At the PBEsol level, TaNbTi (Imma) (on the lattice of TaNbMn) shows a min. optical phonon freq. at Γ (imag. as negative) of 118.9 1/cm.

At the HSE06 level, ScIn3AlN5 (R3m) (+3% uniaxial strain along [1-100], other dimensions held) shows a min. optical phonon freq. at Γ (imag. as negative) of 59.54 1/cm.

At the HSE06 level, In2SnTeO8 (Cmmm) (P = 4 GPa) shows a min. optical phonon freq. at Γ (imag. as negative) of 92.08 1/cm.

At the PBEsol level, La2AgAu (R3m) shows a min. optical phonon freq. at Γ (imag. as negative) of 56.28 1/cm.

At the BEEF-vdW level, VRuCo2 (P4/mmm) shows a min. optical phonon freq. at Γ (imag. as negative) of 171.8 1/cm.

According to PBEsol+D3(BJ)+SOC, RbCsMgBrCl3 (I4mm) (+1% equibiaxial strain in (001)) has a min. optical phonon freq. at Γ (imag. as negative) of 48.03 1/cm.

According to r2SCAN, NbCo2Cu (P4/mmm) has a min. optical phonon freq. at Γ (imag. as negative) of 153.9 1/cm.

At the HSE06+D3 level, GaAsSe4 (P-42c) shows a min. optical phonon freq. at Γ (imag. as negative) of 41.11 1/cm.

According to r2SCAN, GdAuZn2Ga (I-4m2) has a min. optical phonon freq. at Γ (imag. as negative) of 50.51 1/cm.

According to rVV10, GeBi2Se4 (R3m) has a min. optical phonon freq. at Γ (imag. as negative) of 31.37 1/cm.

According to PBEsol, BaAgAu2Zn (I-4m2) has a min. optical phonon freq. at Γ (imag. as negative) of 40.08 1/cm.

At the PBEsol level, CaSr4 (R-3m) shows a min. optical phonon freq. at Γ (imag. as negative) of 71.29 1/cm.

At the PBEsol level, BaCaHgF6 (Imm2) shows a min. optical phonon freq. at Γ (imag. as negative) of 65.72 1/cm, a mean high-frequency relative permittivity of 2.787 and a n∞ (orientational average) of 1.669.

According to PBEsol, Y2Ni2Te (P-6m2) (+2% equibiaxial strain in (0001)) has a min. optical phonon freq. at Γ (imag. as negative) of 79.99 1/cm.

At the HSE06 level, white tin (Sn) (+2% equibiaxial strain in (110)) shows a min. optical phonon freq. at Γ (imag. as negative) of 47.66 1/cm.

According to PET-OMat-S (machine-learned potential), Ta3Mo3Sb2 (R32) has a min. optical phonon freq. at Γ (imag. as negative) of 97.96 1/cm.

At the HSE06 level, Co6ZnGaSn4 (P6/mmm) (remark: doubtful) shows a min. optical phonon freq. at Γ (imag. as negative) of -388.9 1/cm.

According to PET-OMat-S (machine-learned potential), SnCd5Se5Te (P3m1) has a min. optical phonon freq. at Γ (imag. as negative) of -31.30 1/cm.

At the PBEsol level, BaAg2Zn (R-3m) shows a min. optical phonon freq. at Γ (imag. as negative) of 58.10 1/cm, a basal-plane resistivity due to electron-phonon scattering at room temperature of 15.54 μΩ-cm, a phonon-limited resistivity along the c axis at room temperature of 44.95 μΩ-cm, a λep of 0.437 and an electron MFP at room temperature of 7.667 nm.

According to PBEsol, In2AlPSb2 (Cm) has a min. optical phonon freq. at Γ (imag. as negative) of 45.88 1/cm.

According to r2SCAN, LaScTa2O8 (C2) has a min. optical phonon freq. at Γ (imag. as negative) of 81.94 1/cm, a mean high-frequency relative permittivity of 4.652 and a n∞ (orientational average) of 2.157.

According to PBEsol, VRu2Si (P4/mmm) has a min. optical phonon freq. at Γ (imag. as negative) of 146.8 1/cm.

According to MACE-MPA-0 (machine-learned potential), CaRh2O6 (P-31m) has a min. optical phonon freq. at Γ (imag. as negative) of 127.7 1/cm.

At the Stillinger-Weber (force field) level, CdHg2ZnS4 (Cm) shows a min. optical phonon freq. at Γ (imag. as negative) of 62.28 1/cm.

According to r2SCAN+D3(BJ), HfZrS4 (P2/m) (under uniaxial strain of -3% in the [010] direction, other dimensions fixed) has a min. optical phonon freq. at Γ (imag. as negative) of 22.14 1/cm.

At the MACE-MPA-0+D3(BJ) (machine-learned potential) level, K2Ca2PAs (P4mm) shows a min. optical phonon freq. at Γ (imag. as negative) of 61.06 1/cm.

At the r2SCAN level, Fe3CuNi2Ge2 (Fmmm) (remark: doubtful) shows a min. optical phonon freq. at Γ (imag. as negative) of 85.07 1/cm.

According to PET-OMat-S (machine-learned potential), Cd4SSe3 (Pm) (-1.6% equibiaxial strain in (001)) has a min. optical phonon freq. at Γ (imag. as negative) of 34.20 1/cm.

At the r2SCAN level, NaTaO3 (R-3) shows a min. optical phonon freq. at Γ (imag. as negative) of 116.7 1/cm, a Tr(κL)/3 at room temperature of 5.450 W m⁻¹ K⁻¹, a phonon thermal conductivity κph in the plane normal to c at room temperature of 6.799 W m⁻¹ K⁻¹ and an orientation-averaged phonon thermal conductivity at room temperature for isotopically pure material of 5.452 W m⁻¹ K⁻¹.

According to MACE-MPA-0 (machine-learned potential), KInRuH6 (P312) has a min. optical phonon freq. at Γ (imag. as negative) of 57.13 1/cm.

At the r2SCAN level, Zr6HfAl (P-6m2) (on the lattice of Ti6HfAl) shows a min. optical phonon freq. at Γ (imag. as negative) of 41.72 1/cm.

According to MACE-MPA-0+D3(BJ) (machine-learned potential), Ca2Sb2O7 (C2/m) has a min. optical phonon freq. at Γ (imag. as negative) of 68.97 1/cm.